First-principles data

With PBEsol, we obtain for Al self-diffusion along the coherent interface of Al(111) with Ti-terminated TiN(111) (1:1 coincidence cell, rotation angle 0°, TiN strained by -5.6% and -5.6%) (remark: the same calculation in r2SCAN missed its lab check; an idealized interface; may depend on the cell's width; the saddle lies below the minimum in this method, so it's no true barrier) a migration barrier of the Al self-interstitial (along [-101]) of -0.15 eV and a migration barrier of the Al self-interstitial (along [1-21]) of -0.15 eV.